First-principles data

When Au6Pd2Ta(001) in C2/m, #12 (12.2 Å film) is calculated with r2SCAN, the surface energy is 1.2 J/m².

We ran HSE06 on FH2ORb in Pnma, #62 and found that its calculated band gap is 7.4 eV.